SOGGA run on Zr6RuSn2 (P-62m, No. 189), neutral Sn vacancy, 27-atom supercell finished: near-Fermi-level density of states (DOS, window half-width ≈ 0.4 eV) = 1.084 states/eV per atom
r2SCAN run on (001)-oriented CsTeSe3 surface (P2_1/c, No. 14), 13.1 Å thick finished: electron affinity χ = 3.12 eV
LDA run on K2Ag2GeS4 (Fddd) finished: theoretical minimum direct band gap = 1.567 eV
PBEsol+D3(BJ) run on (110)-oriented MgGa2 surface (I4/mmm, No. 139), 8.6 Å thick (remark: doubtful: it includes the strain energy of another functional's geometry) finished: surface formation energy = 1.01 J/m2
AM05 run on NbGa5Se9 (P1, No. 1), near configuration (remark: doubtful: it includes the strain energy of another functional's geometry) finished: pair interaction energy (negative = attractive) = -1.510 eV
r2SCAN run on MgCd3ZnS3Se2 (Cm, No. 8) finished: harmonic mean of the directional hole effective masses = 0.427 m₀, E_mix (ref. Cd4ZnS3Se2 and Mg4ZnS3Se2, both Cm) = 7.226 meV atom⁻¹
HSE06 run on Ca3PdAl3Ge2 (P-62m) (remark: doubtful) finished: near-Fermi-level density of states (DOS, window half-width ≈ 0.2 eV) = 0.331 states/eV per atom
r2SCAN run on NpAl3 (Pm-3m), neutral Np-on-Al antisite, 32-atom cell (remark: doubtful: the moment doesn't fit the electron count, so bands are partly filled on this k-mesh) finished: total spin magnetic moment of the cell = 2.59 μB, highest spin magnetic moment among all atomic sites = 3.753 μB
SCAN+rVV10 run on (100)-oriented GaAs surface (P4_2/mnm, No. 136), 17.3 Å thick finished: VBM depth below vacuum = 5.22 eV; vs measured: GaAs (F-43m): ionisation energy = 5.29 eV ((100) face, c(4x4) reconstructed surface)
r2SCAN+rVV10+SOC run on CaAgCuSi2 (I-4m2, No. 119) finished: E_form = -0.34 eV atom⁻¹
MACE-MPA-0 (machine-learned potential) run on (11-20)-oriented U2SbN2 surface (P-3m1, No. 164), 3.8 Å thick finished: surface formation energy = 0.98 J/m2
PET-OMat-S (machine-learned potential) run on FeNi7 (I4/mmm, No. 139), neutral H at an interstitial site, Ni-rich limit, 32-atom supercell finished: E_form = 0.05 eV
HSE06 run on Au2Sn2Sb (Cmc21), (010) surface, 12.6 Å film finished: near-Fermi-level density of states (DOS, window half-width ≈ 0.2 eV) = 0.367 states/eV per atom
MACE-MPA-0+D3(BJ) (machine-learned potential) run on LiCaCoH6 (F-43m, No. 216) finished: G_VRH = 33.69 GPa, aggregate Young's modulus Y (VRH) = 83.44 GPa, second-order elastic constant C11 = 100.8 GPa, second-order elastic constant C12 = 29.29 GPa, second-order elastic constant C44 = 32.39 GPa, Poisson's ratio νH in the Hill approximation = 0.238
PBEsol run on Rb2RuCl5Br (I4mm, No. 107) finished: net magnetic moment μ = 0.22 μ_B/atom
PBEsol run on CoNiAu2Sn8 (I4/mmm) (remark: doubtful) finished: E_mix (ref. NiAuSn4 and CoAuSn4, both P4/mmm) = -1.275 meV atom⁻¹